Calculated properties

a free-standing (111) film of 5 cation layers cut from non-polar orthorhombic (Pbcn) HfO2, indexed on a 4.9 × 5.7 × 5.2 Å cell, with 4 H2O taken up on each face per 48 Å² cell; r²SCAN on r²SCAN+rVV10 geometries (remark: the same calculation in r2SCAN+rVV10 missed its lab check; the bare film is only metastable); energy change from the bare film (per H2O taken up, negative if favorable): -1.369 eV
amorphous mixed oxide of indium, gallium and zinc in the atomic proportions 1:1:2, H atom (neighbours Ga at 1.51 Å (which has 3 O), Zn at 2.15 Å (4 O); nearest O at 2.14 and 2.47 Å) at an O vacancy with one H 3.4 Å away (charge 0; as H on metal; the missing O was bonded to 2 Ga and 1 Zn; the metals nearest to the vacant site are Ga at 1.3 Å, Ga at 2.0 Å, Zn at 2.6 Å, Zn at 3.1 Å and Zn at 3.4 Å); HSE06 on r²SCAN geometries (remark: not checked against measurements; a learned potential made the glass; this form is never the stable one in HSE06); isotropic ¹H hyperfine coupling: 3.4 MHz; principal ¹H hyperfine value (smallest in size): 1.8 MHz; principal ¹H hyperfine value (middle in size): 2.5 MHz; principal ¹H hyperfine value (largest in size): 5.8 MHz